First-principles data

crystal	system	theory	remark	result
AlH(CH3)2 adsorbed on Al-terminated RuAl(100) precovered with 1.9 tmm per nm²	1.07 nm² cell, tmm: trimethylenemethane	rev-vdW-DF2	-	shortest bond from adsorbate Al to surface Al 2.59 Å; shortest bond from adsorbate Al to surface Ru 2.66 Å; shortest bond from adsorbate C to surface Al 2.32 Å; shortest bond from adsorbate H to surface Al 1.75 Å; longest Al-C bond length within the adsorbate 2.09 Å; Al-H bond length within the adsorbate 1.76 Å
Al(N(CH3)2)3 adsorbed on Al-terminated θ-CuAl2(001) precovered with 2.2 dmap per nm²	1.83 nm² cell, dmap: 1-dimethylamino-2-propoxide	rev-vdW-DF2	the layer rearranges into a higher form than its reference, and a lower one may exist	shortest bond from adsorbate Al to surface Al 2.65 Å; shortest bond from adsorbate N to surface Al 2.02 Å; longest Al-N bond length within the adsorbate 1.96 Å; longest C-N bond length within the adsorbate 1.48 Å